Calculated properties

In the lab, NiS (NiAs type, P63/mmc) shows a bulk modulus of 156 GPa (isothermal, powder XRD). Within r2SCAN meta-GGA, NiS (#131) (non-spin-polarized) is found to have a K0 of 119 GPa.

RbIrNbO6 (#8) (temperature: 300) was studied in r2SCAN meta-GGA, where its four-phonon scattering fraction for heat-carrying modes at 300 K from the Boltzmann transport equation with r2SCAN equals 14.6 % and its phonon mean free path at which the normalized cumulative κL reaches 0.5 (BTE with r2SCAN, T = 300 K) equals 3.8 nm.

Within r2SCAN meta-GGA, Ca2Y (#164) is found to have a K0 of 23 GPa.

AgBi5Te2 (R-3m) was studied in r2SCAN+rVV10, where its atomic volume equals 33.1 Å^3/atom.

Within r2SCAN+U, with independent particles, Zr4TiO5 (#157) (gap: own, wavelength: 365, period: 100, width: 30, height: 150) is found to have a n (film, λ = 365 nm) of 2.06 and a film extinction coefficient at 365 nm of 2.52.

Within r2SCAN+U, Cu2CdO4 (#13) is found to have a formation energy of -0.75 eV/atom.

Within Boltzmann equation in PET-MAD, on a structure that the potential relaxed and DFT didn't, CsHgSbTe3 (#9) (temperature: 300) is found to have an isotropic average of the lattice thermal conductivity κl at 300 K from MLP-based BTE calculations of 0.35 W m-1 K-1, a κph at 300 K along the most thermally conductive direction, from the BTE using a machine learning potential (MLP) of 0.44 W m-1 K-1, a lattice contribution to the thermal conductivity at 300 K, minimized over direction (Boltzmann equation, ML interatomic potential) of 0.23 W m-1 K-1, a lattice thermal conductivity anisotropy ratio κ_max/κ_min at 300 K (BTE, machine-learned potential) of 1.90, a mean phonon thermal conductivity κph at 300 K for isotopically pure material (Boltzmann transport, machine-learned force field) of 0.35 W m-1 K-1 and a mean frequency-normalised phonon linewidth at 300 K from MLIP-based Boltzmann transport of 6.50 %.

Within r2SCAN meta-GGA, TmCoC2 (#38) is found to have a formation energy of -0.43 eV/atom.

InSnSb (#33) was studied in a learned potential, on a structure that the potential relaxed and DFT didn't, where its volume of the MLFF-optimized structure without DFT optimization equals 35.15 Å^3/atom, its MLIP formation energy (MLIP-relaxed structure, no DFT relaxation) equals -0.017 eV/atom and its MLP-predicted formation energy with respect to competing phases for a structure relaxed by the MLP only, without DFT equals 111 meV per atom.

Al2CTe (#33) was studied in r2SCANh, where its calculated minimum vertical gap between the valence and conduction bands equals 2.40 eV, its density ρ equals 4.32 g/cm^3 and its decomposition energy (negative if stable) equals 70 meV per atom.

Within r2SCAN+rVV10, Cs2SiICl3 (#62) is found to have an atomic volume of 37.3 Å^3/atom.

KPb4LaSe6 (#141) (temperature: 300) was studied in derived from AMSET without the carriers' screening of phonons (r2SCAN's bands fitted to HSE06's, with spin-orbit coupling), and from the phonons' Boltzmann equation (r2SCAN+rVV10), where its ZT_max (p-type, T = 600 K, κph scaled from 300 K) equals 0.64.

Within r2SCAN+U, Ni2Ge3O8 (R-3m) is found to have a max. atomic moment of 1.69 Bohr magnetons, a saturation magnetization of 0.00 T and a magnetic energy difference ΔE = E_other − EFM (lowest-energy other order) of -85 meV per magnetic atom.

Within r2SCAN+rVV10, a Li7MgCu4Ge3Si(1 1 1) slab (#215) is found to have a surface energy σ of 0.99 J m⁻².

Within DFT (PBEsol), AcIn3 (Pm-3m) is found to have an atomic volume of 28.3 Å^3/atom.

Cs2Au3Zn3 (#166) was studied in r2SCAN meta-GGA, where its density ρ equals 7.51 g/cm^3, its decomposition energy (negative if stable) equals 23 meV per atom, its cohesive energy equals 2.26 eV/atom and its density of states at the Fermi level equals 0.28 per eV per atom.